Compound & Case & Functional & Remark & Result \\
\hline
amorphous oxide of In and Ga in the atomic ratio 1:5 & O atom (bonded to 3 Ga; 2.79 Å from the defect) at an O vacancy (charge +2; the missing O was bonded to 2 Ga; nearest metals Ga at 2.7 Å, Ga at 2.7 Å, Ga at 2.9 Å, Ga at 2.9 Å and Ga at 3.4 Å) & DFT (r2SCAN) & not checked against measurements; a learned potential made the glass; includes a lasting rearrangement of the glass; without the cell's charged background, about 0.2 eV higher per unit of positive charge; with the core hole its sign may differ & ΔEB(O 1s, initial state) with respect to the pristine-film O average 0.24 eV; O 1s binding energy shift without final-state effects, relative to the same atom in the absence of the defect -0.13 eV \\
amorphous In-Zn oxide (In:Zn = 1:5) & O atom (neighbours Zn at 1.91 Å (which has 4 O), In at 2.08 Å (6 O), In at 2.13 Å (6 O)), defect-free, quenched sample 5 & DFT (r2SCAN) & not checked against measurements; a learned potential made the glass & ΔEB(O 1s, initial state) with respect to the pristine-film O average -0.47 eV \\